Computed values

1. cubic PaSc$_{3}$Pd$_{12}$ [Im$\bar{3}$m], spin-orbit: if heavy: the bands' velocities (r2SCAN, with PBEsol's spin-orbit correction) r2SCAN plasma energy including any spin-orbit correction 1.97 eV
2. rhombohedral Pd$_{2}$Te$_{3}$ [R$\bar{3}$m]: the bands' velocities (r2SCAN, with PBEsol's spin-orbit correction) r2SCAN plasma energy including any spin-orbit correction 4.05 eV
3. ScHfGaGe3 [Amm2]: the bands' velocities (r2SCAN, with PBEsol's spin-orbit correction) r2SCAN plasma energy including any spin-orbit correction 5.10 eV
4. cubic Ta$_{3}$Mo [Fm$\bar{3}$m]: the bands' velocities (r2SCAN, with PBEsol's spin-orbit correction) r2SCAN plasma energy including any spin-orbit correction 8.14 eV
5. MgSn2Sb2 [Cmc21]: the bands' velocities (r2SCAN, with PBEsol's spin-orbit correction) r2SCAN plasma energy including any spin-orbit correction 1.81 eV
6. CaAuSn [Imm2]: the bands' velocities (r2SCAN, with PBEsol's spin-orbit correction) r2SCAN plasma energy including any spin-orbit correction 3.39 eV
7. Hf2InN [P63/mmc]: the bands' velocities (r2SCAN, with PBEsol's spin-orbit correction) r2SCAN plasma energy including any spin-orbit correction 3.84 eV
8. orthorhombic Sc$_{4}$TaN$_{5}$ [Immm]: the bands' velocities (r2SCAN, with PBEsol's spin-orbit correction) r2SCAN plasma energy including any spin-orbit correction 4.48 eV
9. Hf2PdSb3 [P-4m2]: the bands' velocities (r2SCAN, with PBEsol's spin-orbit correction) r2SCAN plasma energy including any spin-orbit correction 3.83 eV
10. tetragonal ScHfN$_{2}$ [I4$_{1}$/amd], spin-orbit: if heavy: the bands' velocities (r2SCAN, with PBEsol's spin-orbit correction) r2SCAN plasma energy including any spin-orbit correction 6.75 eV
11. orthorhombic Zr$_{2}$Be$_{2}$Tl [Cmmm]: the bands' velocities (r2SCAN, with PBEsol's spin-orbit correction) r2SCAN plasma energy including any spin-orbit correction 3.29 eV
12. rhombohedral Ti$_{2}$AsTe$_{2}$ [R$\bar{3}$m]: the bands' velocities (r2SCAN, with PBEsol's spin-orbit correction) r2SCAN plasma energy including any spin-orbit correction 2.96 eV
13. rhombohedral PtTe [R$\bar{3}$m]: the bands' velocities (r2SCAN, with PBEsol's spin-orbit correction) r2SCAN plasma energy including any spin-orbit correction 5.43 eV
14. tetragonal Ta$_{2}$MoB$_{2}$ [P4/mbm]: the bands' velocities (r2SCAN, with PBEsol's spin-orbit correction) r2SCAN plasma energy including any spin-orbit correction 3.06 eV
15. orthorhombic Hf$_{3}$NiN [Cmcm]: the bands' velocities (r2SCAN, with PBEsol's spin-orbit correction) r2SCAN plasma energy including any spin-orbit correction 3.19 eV
16. monoclinic ScHf$_{3}$Si$_{4}$ [Pm]: the bands' velocities (r2SCAN, with PBEsol's spin-orbit correction) r2SCAN plasma energy including any spin-orbit correction 3.00 eV
17. orthorhombic K$_{3}$Au$_{7}$ [Cmmm]: the bands' velocities (r2SCAN, with PBEsol's spin-orbit correction) r2SCAN plasma energy including any spin-orbit correction 3.33 eV
18. tetragonal TaNb$_{2}$B$_{2}$ [P4/mbm]: the bands' velocities (r2SCAN, with PBEsol's spin-orbit correction) r2SCAN plasma energy including any spin-orbit correction 4.52 eV
19. antiperovskite Ca₃TlN: the bands' velocities (r2SCAN, with PBEsol's spin-orbit correction) r2SCAN plasma energy including any spin-orbit correction 3.01 eV
20. hexagonal WRu$_{7}$ [P$\bar{6}$m2]: the bands' velocities (r2SCAN, with PBEsol's spin-orbit correction) r2SCAN plasma energy including any spin-orbit correction 5.76 eV
21. orthorhombic PdSnSe$_{2}$ [Pmn2$_{1}$]: the bands' velocities (r2SCAN, with PBEsol's spin-orbit correction) r2SCAN plasma energy including any spin-orbit correction 2.30 eV
22. cubic Laves phase HfNi$_{2}$: the bands' velocities (r2SCAN, with PBEsol's spin-orbit correction) r2SCAN plasma energy including any spin-orbit correction 2.99 eV
23. ThB12 [Fm-3m]: the bands' velocities (r2SCAN, with PBEsol's spin-orbit correction) r2SCAN plasma energy including any spin-orbit correction 5.85 eV
24. NiAs-type CuSn [P6$_{3}$/mmc]: the bands' velocities (r2SCAN, with PBEsol's spin-orbit correction) r2SCAN plasma energy including any spin-orbit correction 8.18 eV
25. cubic CaHf$_{3}$N$_{4}$ [Pm$\bar{3}$m], spin-orbit: if heavy: the bands' velocities (r2SCAN, with PBEsol's spin-orbit correction) r2SCAN plasma energy including any spin-orbit correction 6.48 eV
26. tetragonal ScPtCu$_{2}$ [I4/mmm], spin-orbit: if heavy: the bands' velocities (r2SCAN, with PBEsol's spin-orbit correction) r2SCAN plasma energy including any spin-orbit correction 5.00 eV
27. Ta2BC [R-3m], spin-orbit: if heavy: the bands' velocities (r2SCAN, with PBEsol's spin-orbit correction) r2SCAN plasma energy including any spin-orbit correction 5.87 eV
28. HfTi3N2 [Amm2]: the bands' velocities (r2SCAN, with PBEsol's spin-orbit correction) r2SCAN plasma energy including any spin-orbit correction 3.76 eV
29. Hf4ZrC5 [I4/m]: the bands' velocities (r2SCAN, with PBEsol's spin-orbit correction) r2SCAN plasma energy including any spin-orbit correction 3.34 eV
30. hexagonal HfTaAlC [P6$_{3}$mc], spin-orbit: if heavy: the bands' velocities (r2SCAN, with PBEsol's spin-orbit correction) r2SCAN plasma energy including any spin-orbit correction 3.87 eV
31. HfTaC2 [R-3m]: the bands' velocities (r2SCAN, with PBEsol's spin-orbit correction) r2SCAN plasma energy including any spin-orbit correction 6.40 eV
32. orthorhombic BaAuSn [Imm2]: the bands' velocities (r2SCAN, with PBEsol's spin-orbit correction) r2SCAN plasma energy including any spin-orbit correction 2.10 eV